Simulation summary

compound; space group; lab value; theory; calculated electronic band gap [eV]
trigonal O₈₈RaSr₇Ta₃₂; No. 149; -; HSE06; 5.07
AlGeTe3; P-31m; -; evGW0; 2.00
cubic K₃SbSe₃; No. 198; -; HSE06; 3.10
monoclinic In₂Mg₂Te₅; No. 5; -; HSE06; 2.03
monoclinic Ag₂S₃SnTeZn; No. 8; -; HSE06; 0.90
Ba3Ir2O9; R-3c; -; HSE06; 2.35
beta-NaFeO2-type GeN₂Zn; -; band gap 3.4 eV (direct); an optimally tuned hybrid with spin-orbit coupling; 3.54
rhombohedral La₂O₆PdZn; No. 148; -; HSE06; 3.17
CuAlOSe; P21/c; -; HSE06; 2.17
monoclinic Al₁₈In₁₇P₃₆V; No. 6; -; r2SCANh; 1.92
triclinic MgO₄₀Si₈Zn₁₅; No. 1; -; HSE06; 4.45
monoclinic IS₄V; No. 15; -; HSE06; 0.00